At the r²SCAN level, PtSn4 (Ccce) (applied [010]–[001] shear of +0.75%) shows a density of states within about 0.2 eV of the Fermi level of 0.284 states/eV per atom, an energy relative to the unstrained cell of 0.126 meV/atom and a shear stress of 0.201 GPa.
According to MACE-MPA-0 (machine-learned potential), Sc2SnSb (Cmcm) has a lowest optical phonon at the zone centre (negative if imaginary) of 42.21 cm⁻¹.
At the optPBE-vdW level, Ba3Al2GeSi (C2/m) shows a formation energy of -0.51 eV/atom.
According to HISS, Ni7Ge (P-6m2) (remark: doubtful) has a volume of 11.8 Å³/atom.
At the HSE06 level, TiCu6Al5 (Cmmm) shows a calculated band gap of 0.00 eV.
According to revTPSS, MgSn3O4 (P4mm) has a hole mass (harmonic mean over directions) of 0.843 m_e.
According to r²SCAN, Mg2AlBiO6 (R3) (+1.6% biaxial (0001) strain at constant perpendicular cell length) has a mean electron effective mass of 0.42 m_e.
According to LDA+SOC, Ta2Nb2SiP7 (P1) has a density of states within about 0.4 eV of the Fermi level of 0.338 states/eV per atom.
According to rMS-RPBEl, BiSb3S3Te3 (Pm) (remark: doubtful: it includes the strain energy of another functional's geometry) has a formation energy of -0.11 eV/atom.
At the optPBE-vdW level, Fe5Ru4Si3 (Imm2) (constrained to the Fe5Co4Si3 lattice) shows a net magnetic moment of 0.92 μB/atom.
According to PBEsol, W3MoSi2 (Fmm2) has a density of states within about 0.2 eV of the Fermi level of 0.627 states/eV per atom.
At the r²SCAN level, scheelite-type YVO4 (under 3 GPa pressure) shows a calculated smallest direct gap of 3.134 eV. In experiments on YVO4 (I41/amd) at ambient pressure, the band gap is 3.5 eV.
At the mBEEF level, LiIn2AsS2 (I-4m2) shows a formation energy of -0.83 eV/atom.
At the PBEsol+SOC level, ReNi7 (P-6m2) shows a density of states within about 0.2 eV of the Fermi level of 1.463 states/eV per atom.
According to PET-OMat-S (machine-learned potential), Ag2SnGeTe4 (Fmm2) has a bulk modulus of 27 GPa.
According to PBEsol, SrGeCl6 (R-3m) has a formation energy of -1.44 eV/atom.
According to PBEsol, C6H12N2S4Sn (C2/c) has a mean electron effective mass of 2.21 m_e.
At the MACE-MPA-0 (machine-learned potential) level, RbIrSbO6 (P312) shows a shear modulus (Hill average) of 13.51 GPa, a Young's modulus (Hill average) of 36.16 GPa, an elastic constant C11 of 106.5 GPa, an elastic constant C12 of 67.96 GPa, an elastic constant C13 of 12.63 GPa and an elastic constant C33 of 30.38 GPa.
At the r2SCAN+rVV10 level, Rh2CuAl4 (I4/mmm) shows a volume of 14.1 Å³/atom.
At the HSE06+D3 level, ScSb3Se4Te2 (Cm) ([010] axis strained uniaxially by -1%) shows a volume of 29.0 Å³/atom.
According to r²SCAN, Co3PtCu (R3m) has a formation energy of 0.07 eV/atom.
According to r2SCAN+SOC, Mo2NbW5 (Cmmm) (constrained to the Ta2NbW5 lattice) has a calculated band gap of 0.00 eV.
At the rVV10 level, C6H8Tl2O4 (P-1) (remark: doubtful) shows a hole mass (harmonic mean over directions) of 2.116 m_e.
According to SevenNet-l3i5 (machine-learned potential), Rb3SbF6 (R3) has a shear modulus (Hill average) of 9.63 GPa, a Young's modulus (Hill average) of 25.69 GPa, an elastic constant C11 of 46.62 GPa, an elastic constant C12 of 26.60 GPa, an elastic constant C13 of 17.69 GPa and an elastic constant C33 of 27.95 GPa.
According to OFR2, HfTaS2Se2 (C2/m) (biaxially strained by -1.5% in the (100) plane) has a density of states within about 0.2 eV of the Fermi level of 0.341 states/eV per atom.
At the PBEsol+D3(BJ) level, Ag3SO4F (P-43m) shows a hole mass (harmonic mean over directions) of 1.336 m_e.
At the r²SCAN level, Sc2SeTe2 (R-3m) (+2.4% biaxial (0001) strain at constant perpendicular cell length) shows a calculated smallest direct gap of 1.344 eV.
According to r²SCAN, TiAu4Zn3 (I4/mmm) (remark: doubtful: it includes the strain energy of another functional's geometry) has an energy relative to the P4/mmm order of 16.35 meV/atom.
According to r²SCAN, a sheet of AlOCl has an ionization energy of 8.23 eV.
According to PET-MAD-S 1.6 (machine-learned potential), rock-salt PbTe (Fm-3m) has a bulk modulus of 39 GPa. Experiment gives PbTe (Fm-3m) a bulk modulus of 39.8 GPa.
According to LDA, a sheet of WSeTe has a calculated smallest direct gap of 1.306 eV.
At the MACE-MPA-0 (machine-learned potential) level, Pt4Cu3AgSb8 (P-3m1) shows a formation energy of -0.24 eV/atom.